DFT results

| formula | space group | case | theory | remark | result |
|---|---|---|---|---|---|
| orthorhombic BaSrRhH5 | Imm2 | -1.2% uniaxial strain along [100] | r²SCAN | - | average electron effective mass 0.66 mₑ |
| Y3Ni2AuAl3 | P-62m | - | SevenNet-0 (machine-learned potential) | - | elastic stiffness constant C44 28.61 GPa; Voigt-Reuss-Hill Poisson ratio ν_VRH 0.391; speed of sound (longitudinal, polycrystalline) 4.246 km s⁻¹; transverse sound velocity vt of the polycrystalline aggregate 1.800 km s⁻¹; elastic-constant Debye temperature TD 226.3 K |
| tetragonal Ba2CaRuSe6 | I4/m | - | MACE-MPA-0 (machine-learned potential) | - | bulk modulus B 48 GPa |
| rhombohedral Sr2TiBiS6 | R-3 | - | HSE | doubtful: it includes the strain energy of another functional's geometry | heat of formation -1.24 eV atom⁻¹ |